DFT results

* Mg2AlSn (I4/mmm): DFT-r2SCAN D(E_F) 0.36 per eV per atom
* Li4Ir2GaSi (P-4m2): DFT-r2SCAN D(E_F) 0.28 per eV per atom